Calculations on a substitutional Bi impurity at the Ti site (Bi_Ti) in LN-type zinc metatitanate (substituted fraction x = 1/8) with HSE06 (remark: doubtful: it includes the strain energy of another functional's geometry) yield a ΔE_sub of 8.1 eV.

With PBEsol, we obtain for Cr substituting for Cu in L10 AuCu [P4/mmm] (1 in 16) a ΔE_sub of 0.7 eV.

Calculations on a substitutional As impurity at the Al site (As_Al) (next to 1 N) in Al8C3N4 [R-3m] (substituted fraction x = 1/24) with HSE06 (remark: doubtful: it includes the strain energy of another functional's geometry) yield a ΔE_sub of 4.6 eV.

With AM05, we obtain for a substitutional As impurity at the S site (As_S) (site 4 of 5) in Cd4Hg3S5Se2 [Cm] (substituted fraction x = 1/15) (remark: doubtful: it includes the strain energy of another functional's geometry) a ΔE_sub of 1.6 eV.